Computed values

When the (001) surface of CsVSe2 (C2/c) (5.3 Å film) is calculated with PBEsol+SOC, the net magnetic moment μ is 0.50 Bohr magnetons per atom.

We ran r2SCAN on the (110) surface plane of FeZn (P4/mmm) (10.7 Å thick film) and found that its net magnetic moment μ is 1.23 Bohr magnetons per atom.

When the (100) surface plane of Pt4Ni3Ga (I4/mmm) (9.6 Å thick film) is calculated with HSE12s (remark: doubtful: the cells may be in different spin or electronic states, so their differences needn't come from the stated change), the net magnetic moment μ is 0.60 Bohr magnetons per atom.

We ran PBEsol on a (110)-oriented slab of Mn2As (approximately 8 Å thick, with Cu on the outermost Mn sites) (remark: doubtful) and found that its net magnetic moment μ is 0.15 Bohr magnetons per atom.

We ran PBEsol on a (100) film of SrCuO2 (about 9 Å thick, with Ni for the outermost Cu) and found that its net magnetic moment μ is 0.06 Bohr magnetons per atom.

We ran vdW-DF-C09 on the (100) surface plane of WFePt2 (I4/mmm) (7.5 Å thick film) and found that its net magnetic moment μ is 0.55 Bohr magnetons per atom.

We ran HSE06 on the (110) surface plane of Heusler GdAu2In (9.8 Å thick film) and found that its net magnetic moment μ is 1.83 Bohr magnetons per atom.

We ran r2SCAN on the (100) surface of RuIr3Co (C2/m) (9.7 Å film) and found that its net magnetic moment μ is 0.42 Bohr magnetons per atom.